First-principles data

diamond cubic Si (Fd-3m), Se on Si's site, charge +2
functional: r2SCAN + T-matrix
remark: not checked against measurements
lowest resonant phonon-scattering frequency (sharp or broad, from the scattering phase shifts): 7.0 THz

wurtzite aluminum nitride (P63mc), carbon substituting for nitrogen, q = +5, off-site relaxation to a geometry resembling C_i + neighboring vacancy
functional: HSE06 (partly with r2SCAN force constants) + T-matrix
remark: not checked against measurements; the defect's scattering is probably a little low; a charged defect's resonance can depend on the cell's size; the force constants are rough
lowest resonant phonon-scattering frequency (sharp or broad, from the scattering phase shifts): 5.0 THz

alpha-gallium oxide, boron substituting for gallium, charge-neutral defect, B displaced from the lattice site after relaxation
functional: r2SCAN + T-matrix
remark: not checked against measurements; the change in the bonds probably reaches beyond the atoms calculated
lowest resonant phonon-scattering frequency (sharp or broad, from the scattering phase shifts): 3.4 THz

zinc-blende aluminum phosphide, sodium substituting for aluminum, q = -2
functional: PBEsol (partly with r2SCAN force constants) + T-matrix
remark: not checked against measurements; the defect's scattering is probably a little low; a charged defect's resonance can depend on the cell's size
lowest resonant phonon-scattering frequency (sharp or broad, from the scattering phase shifts): 2.1 THz

B3 aluminum arsenide, phosphorus in an interstitial position, q = -1
functional: HSE06 (partly with r2SCAN force constants) + T-matrix
remark: not checked against measurements; the defect's scattering is probably a little low; a charged defect's resonance can depend on the cell's size; from a small supercell, whose images affect the defect strongly
lowest resonant phonon-scattering frequency (sharp or broad, from the scattering phase shifts): 2.1 THz

cubic diamond (carbon), substitutional strontium atom, charge state -1, 1 unpaired electron
functional: r2SCAN + T-matrix
remark: not checked against measurements; leaves out scattering by the defect's spin or reorientation; its structure depends on the supercell's size
lowest resonant phonon-scattering frequency (sharp or broad, from the scattering phase shifts): 3.7 THz

3C-silicon carbide, germanium substituting for silicon, uncharged
functional: HSE06 (partly with r2SCAN force constants) + T-matrix
remark: not checked against measurements
lowest resonant phonon-scattering frequency (sharp or broad, from the scattering phase shifts): 6.8 THz

β-silicon nitride (P63/m), sodium substituting for silicon, q = -3
functional: r2SCAN + T-matrix
remark: not checked against measurements; the defect's scattering is probably a little low; a charged defect's resonance can depend on the cell's size; this method makes the pure crystal's conductivity far too high
lowest resonant phonon-scattering frequency (sharp or broad, from the scattering phase shifts): 4.1 THz